Computed values

FePd4Ru3Sc8 (I4/mmm) was studied in GGA-PBEsol, where its mixing enthalpy with respect to P4/mmm Sc2RuPd and P4/mmm Sc2FePd equals 2.224 meV per atom.